We ran DFT-LDA on NaPd$_{2}$In [No. 139] and found that its net magnetic moment μ is 0.00 μB per atom.
When Cd$_{2}$BiI [No. 166] is calculated with r²SCAN, the net magnetic moment μ is 0.00 μB per atom.
When CoRh$_{2}$Zn [No. 119] is calculated with r²SCAN (remark: the magnetic order is undecided), the net magnetic moment μ is 0.79 μB per atom.
When Li$_{4}$IrH$_{3}$ [No. 187] is calculated with r²SCAN, the net magnetic moment μ is 0.01 μB per atom.
We ran r2SCAN+D4 on ScTeI [F-43m] and found that its net magnetic moment μ is 0.00 μB per atom.
When Li3Ru2CuSi2 [R-3m] is calculated with GGA-PBEsol, the net magnetic moment μ is 0.00 μB per atom.
When palladium diantimonide (PdSb$_{2}$) [No. 225] is calculated with GGA-PBEsol, the net magnetic moment μ is 0.00 μB per atom.
When Zr$_{2}$VO$_{5}$(PO$_{4}$) [No. 12] is calculated with r²SCAN, the net magnetic moment μ is 0.00 μB per atom.